Simulation summary

We ran DFT-r2SCAN on an O atom (bonded to 1 In and 2 Ga; 2.69 Å from the defect) at an O vacancy holding two H (charge +2; as one H on metal and a hydroxyl; the missing O was bonded to 1 In, 1 Ga and 2 Zn; nearest metals Ga at 1.8 Å, In at 2.1 Å, Zn at 2.4 Å, Zn at 2.5 Å and In at 3.5 Å) in amorphous phase of InGaZnO<sub>4</sub> (270 K/ps quench) (remark: not checked against measurements; a learned potential made the glass; without the cell's charged background, about 0.2 eV higher per unit of positive charge; with the core hole its sign may differ) and found that its O 1s BE shift (initial state only) vs. mean O BE of the defect-free film is 0.60 eV and its O 1s binding energy shift in the initial-state approximation, relative to the same atom without the defect is 0.19 eV.
When an O atom (bonded to 1 In, 1 Ga and 1 Zn at 1.81 to 2.13 Å) in a-In–Ga–Zn–O with cation ratio In:Ga:Zn = 1:1:2 (quenched sample no. 2, free of defects) is calculated with DFT-r2SCAN (remark: such values missed their lab check; a learned potential made the glass), the ¹⁷O quadrupole coupling C_Q (eQV_zz/h) is 4.06 MHz and the electric-field-gradient (EFG) asymmetry η is 0.65.
When carbon displaced off-center from the nickel lattice site in Ni<sub>2</sub>Si in Pnma, #62 (4c Ni position, closest atom Si at 2.29 Å) is calculated with RPBE (remark: not checked against measurements), the defect formation energy relative to the lowest-energy C site at the Ni-rich limit where a native defect becomes spontaneous is 1.61 eV, the defect formation energy relative to the lowest-energy C site at the Si-rich limit where a native defect becomes spontaneous is 0.00 eV and the defect formation energy relative to the lowest-energy C site, with chemical potentials halfway between their extremes is 0.35 eV.
We ran PBE0-D3(BJ) on gaseous [MoEt4]2 (remark: a ground state's spin is unsure) and found that its energy of the quintet relative to the singlet is 0.2 kJ/mol.
We ran DFT-r2SCAN on an O atom (bonded to 2 In, 1 Ga and 1 Zn; 3.91 Å from the defect) at an O vacancy holding one H (charge -1; as H on metal; the missing O was bonded to 1 In, 1 Ga and 2 Zn; nearest metals In at 1.9 Å, Ga at 1.9 Å, Zn at 2.4 Å, Zn at 2.4 Å and Zn at 3.4 Å) in a-In–Ga–Zn–O with cation ratio In:Ga:Zn = 2:1:3 (remark: not checked against measurements; a learned potential made the glass; it may ionize in a larger cell; metals trap two of the electrons, and in HSE06 such forms are almost never as stable as charge +1; without the cell's charged background, about 0.2 eV higher per unit of positive charge; with the core hole its sign may differ) and found that its O 1s BE shift (initial state only) vs. mean O BE of the defect-free film is 0.35 eV and its O 1s binding energy shift in the initial-state approximation, relative to the same atom without the defect is -0.42 eV.
When a surface Si atom (bonded to Cl and 3 Si; 1.9 Å below the surface's top heavy atom; one of 8 alike) of (2×1)-reconstructed Si(100) surface with each dimer atom capped by one Cl is calculated with PBEsol ΔSCF on r²SCAN+rVV10 geometries, the Si 2p3/2 binding energy (referenced to the vacuum level, calibrated to one measured line) is 105.80 eV and the Si 2p3/2 chemical shift referenced to the substrate's own Si 2p3/2 line is 0.79 eV.
We ran r²SCAN+rVV10 on GeH<sub>4</sub> adsorbed at the a-Si<sub>3</sub>N<sub>4</sub> surface with 4.3 nm⁻² NH<sub>2</sub> and 4.3 nm⁻² NH (intact molecule, surface coverage 0.86 nm^-2) (remark: not checked against measurements; one small patch, and a learned potential made the glass; the surface is metastable, as it has a lower form) and found that its E<sub>slab</sub>+ads − E<sub>slab</sub> − E<sub>ads</sub>,free is -0.33 eV.
We ran LAK + Boltzmann transport with a constant mean free path on Ca<sub>2</sub>Au<sub>2</sub>Pb in P4/mbm, #127 (relaxed using the r2SCAN functional) (remark: not checked against measurements) and found that its [ρ(B) − ρ(0)]/ρ(0) (orbital, B ⊥ J, mean of three axes, Bλ = 100 T nm) is 2.6 %, its [ρ(B) − ρ(0)]/ρ(0) (orbital, B ⊥ J, mean of three axes, Bλ = 1000 T nm) is 39 %, its orbital contribution to the longitudinal magnetoresistance at Bλ = 100 T nm, averaged over x, y and z is 0.75 % and its orbital contribution to the longitudinal magnetoresistance at Bλ = 1000 T nm, averaged over x, y and z is 9.1 %.